Simulation summary

At the r2SCAN+rVV10 level, orthorhombic V2MoO8(010) covered by cubic KTaO3(110) shows a shortest distance across of 1.76 Å and an interface dipole of -1.23 eV.
According to r2SCAN+rVV10, Pm-3m LuMg(110) on Fm-3m MgO(100), fit 2 has a shortest distance across of 2.20 Å and an interface dipole of 2.43 eV.